DFT results

| formula | space group | case | method | remark | result | experimental value |
|---|---|---|---|---|---|---|
| Mn3Ge | I4/mmm, No. 139 | +0.5% biaxial strain parallel to (100) | DFT-PBEsol | not the ground state | N(E) within ~0.2 eV of E_F 0.753 states/eV per atom; mean magnitude of the group velocity on the Fermi surface 2.598 10⁵ m/s; spin polarization P close to the Fermi level -9.65 %; highest spin moment of any atom 1.783 μ_B; strain energy E_s 0.489 meV per atom; direction-averaged in-plane stress σ_ip (positive for tension) 1.227 GPa | unstrained Mn3Ge (D0_22, I4/mmm): ordered moment 1.7 μB (for Mn, 298 K, composition Mn3.4Ge, site II, alternative solution) |
| Mo5S6Se4 | Cm | - | rev-vdW-DF2 | doubtful: it includes the strain energy of another functional's geometry | formation energy -0.9 eV/atom | - |